Calculated properties

YAG (Y3Al5O12), Al-site Zr, at the 16a Wyckoff position with 6 O nearest neighbours, average distance 1.92 Å by DD-RSH-CAM (remark: less sure for a partly filled d or f shell; a lower state may be missing; a charge may not be stable; the host's gap may be too wide; this method missed its lab check) -> ε(+/0) − Ev 7.13 eV, Ec − ε(+/0) 0.96 eV
CH3CH2CH3(ads) → CH3CH2CH2(ads) + H(ads) on RhAl(110) with mixed Al/Rh termination by rev-vdW-DF2 -> length of the breaking C-H bond in the transition state 1.67 angstrom, imaginary frequency of the transition state (magnitude, rigid slab) 891 cm^-1, q_ads(TS), net Bader charge -0.13 e, zero-point energy contribution to the forward activation barrier -0.14 eV
the gas-phase reaction HfCl3(OEt) → HfCl3(OH) + C2H4 by PBE0-D3(BJ) (remark: not checked against measurements) -> one-step enthalpy of the transition state relative to the reactants at 298 K 256.6 kJ mol⁻¹, STS − S_reactants at 298 K and 1 bar, single step 5 J/(mol K)
O-vacancy defect near the interface of an amorphous SiO2 film on amorphous InGaZnO4 (model #2), d = 5.7 Å from interface 2 into a-SiO2, local coordination 2 × Si by HISS (remark: one site in one model; a metastable level in HSE06; not converged with the cell's size; the same calculation in HSE06 missed its lab check) -> defect level (+2/+1) above EV of a-InGaZnO4 3.35 eV, defect level (+1/0) above EV of a-InGaZnO4 2.80 eV
pseudomorphic Zn overlayer on Au(110), 2 ML by r²SCAN+rVV10 (remark: two layers have merged into one denser, buckled layer) -> workfunction 4.42 eV, shortest interfacial bond length to substrate Au 2.67 angstrom, atoms-in-molecules (AIM) charge per atom of the first layer 0.18 e, layer-resolved Hirshfeld spin moment per atom of the top layer, absolute value 0.00 μ_B
amorphous WO3 surface bearing 4.1 OH groups per square nanometer, a model of the native oxide on W metal, reaction Ru(PhEt)(Et-chd) → Ru(PhEt)* + Et-chd (Ru(PhEt)(Et-chd) = (1-ethyl-1,4-cyclohexadiene)(ethylbenzene)ruthenium), 1.46 nm² surface unit cell by r²SCAN+rVV10 (remark: not checked against measurements; its electronic state is in doubt; may be too low, as electrons probably enter the slab's coarsely sampled conduction band; one patch of a glass that a learned potential made) -> energy of the separated products relative to the separated reactants -0.26 eV
bulk SnF4 [I4/mmm], etch reaction SnF4(s) + 2 CH4(g) → SnF2(CH3)2(g) + 2 HF(g) by rev-vdW-DF2//r²SCAN+rVV10 (remark: only r2SCAN+rVV10 has a lab check's verdict) -> overall ΔE per removed atom 2.37 eV
gas-phase reaction Sc(MeCp)3 → ScH(MeCp)2 + cyclo[C(CH2)CHCHCHCH] by CCSD(T)//PBE0-D3(BJ) (remark: not checked against measurements) -> reaction enthalpy ΔrH at T = 298 K 224.2 kJ mol⁻¹
cyclo[CHCHCHCHCHCHCHCH] adsorbed on Cu(111) by rev-vdW-DF2 -> change in zero-point energy upon adsorption 0.01 eV, q_Bader(ads) -0.53 e, adsorption-induced work function shift Δφ for a surface area of 0.9 nm² per adsorbate -0.86 eV, highest-frequency harmonic mode of the adsorbate 3041 cm^-1
interstitial-type H defect near the boundary of non-crystalline HfO2 on non-crystalline SiO2, 2.3 Å from interface 2 in a-SiO2, bonded to 1 O for q = +1 and to 1 Si for q = -1, EF at the VBM of a-HfO2, relative to H2 molecules by HISS (remark: one site in one model; includes a wider rearrangement of the stack; the H stays a proton, with its electrons on the stack's own atoms; not checked against measurements) -> formation energy for a defect charge of 0 1.60 eV
amorphous mixed oxide of indium, gallium and zinc in the atomic proportions 2:2:1, In atom (bonded to 5 O at 2.07 to 2.28 Å), defect-free quenched configuration #6 by r²SCAN with semicore states (remark: such values missed their lab check, which had only other elements; a learned potential made the glass) -> ¹¹⁵In C_Q -217 MHz
tetragonal GeO2, Ge-site Y, q = -1 by DFT (r2SCAN) -> Y off-site displacement Δr 0.00 angstrom
gas-phase reaction ZnEt2(py) → ZnEt2 + pyridine, py: pyridine by ωB97M-V//PBE0-D3(BJ) (remark: not checked against measurements) -> bond dissociation enthalpy (BDE) at 298 K 41.8 kJ mol⁻¹, reaction Gibbs energy, ΔrG, at T = 298 K and p = 1 bar -8 kJ mol⁻¹, reaction Gibbs energy, ΔrG, at T = 500 K and p = 1 bar -44 kJ mol⁻¹, reaction Gibbs energy, ΔrG, at T = 700 K and p = 1 bar -80 kJ mol⁻¹
O vacancy with added H near the interface of HfO2/SiO2 on Si0.75Ge0.25(001) strained to Si, in amorphous SiO2, 0.1 Å from interface 1, where SiO2 meets the top (001) surface of Si0.75Ge0.25 by hybrid DFT (HSE06) (remark: one site in one model; shallow levels aren't counted) -> equilibrium trap charge state with the Fermi level at Ev of Si0.75Ge0.25 1 e, favored charge state under n-type-limit conditions, EF = EC of Si0.75Ge0.25 -1 e
amorphous In2O3, In atom (bonded to 5 O; 2.61 Å from the defect) at an O vacancy (charge +2; the missing O was bonded to 3 In; nearest metals In at 2.2 Å, In at 2.4 Å, In at 2.6 Å, In at 3.2 Å and In at 3.6 Å) by HSE06 on r²SCAN geometries (remark: such values missed their lab check, which had only other elements; a learned potential made the glass) -> ¹¹⁵In C_Q 375 MHz
H-passivated Si(100)-2×1 surface made up of H–Si–Si–H dimers, band of the antisymmetric deformation of CH3 bonded to N (the higher in wavenumber of 2 such; one mode per cell) at the reacting site after the step Si-H* + Hf(NEtMe)4 → Si-NEtMe* + HfH(NEtMe)3, 1.2 nm² supercell by rev-vdW-DF2 (remark: not checked against measurements; the product may have lower forms) -> out-of-plane IR intensity per cell 0.1 km/mol